SrIr₄Zn₈ [C2/m, monoclinic], neutral Nᵢ defect, vs. pure elements, 26 atoms/cell | PBEsol | formation energy E_f 1.36 eV
Ir₂CoZn(112̄0) [R3m, rhombohedral], 4.0 Å slab | r2SCAN | electron work function 4.26 eV
CaCu6Sb4 [P3], neutral Ca-on-Sb antisite (9-fold site), 33-atom cell | r2SCAN | average nearest-neighbor outward relaxation at the defect site 0.240 Å | maximum host-atom displacement 0.390 Å
Y₃Zr₃TaN₈ [R3̄m, rhombohedral], Pb_{Zr} defect, 1 of 12 replaced | PBEsol | substitution energy E_sub 6.92 eV
Ga2TeS, Zn substituting for Ga (next to 1 Ga, 1 S and 2 Te) in a sheet, 1 in 16 | r2SCAN+D4 | cell spin magnetic moment 1 μB | largest single-site spin moment (m_max) 0.104 μB
Cd2Hg2S3Se [Pm], P substituting for S (site 1 of 3), 1 in 12 | r2SCAN+D3(BJ) | calculated maximum gap around the Fermi energy 0.433 eV | calculated gap between the highest occupied and lowest unoccupied levels 0.000 eV
Ge₂Si [P3̄m1, trigonal] | r2SCAN | unit-cell parameter a 3.954 Å | lattice constant c 9.681 Å
Li₂HgSiSe₄(100) [I4̄2m, tetragonal], 5.7 Å slab | r2SCAN | E_vac − E_CBM 3.98 eV
Ca2Pt3InGa4 [P-4m2] | HSE06 | electronic DOS in a window of about ±0.4 eV centered on the Fermi energy 0.376 states/eV per atom
HfNiGe [F-43m] | vdW-DF3-opt2 | conduction-band effective mass 0.63 m_e
Na2LiIrCl6 [R3], neutral Cu interstitial, 40-atom cell | PBEsol | cell spin magnetic moment 1 μB | largest single-site spin moment (m_max) 0.148 μB
NiSO₄ [Cmcm, orthorhombic] | r2SCAN+rVV10 (remark: not the ground state) | largest single-site spin moment (m_max) 1.733 μB [observed: ordered moment = 2.1 μB (orthorhombic, for Ni, 4.2 K)]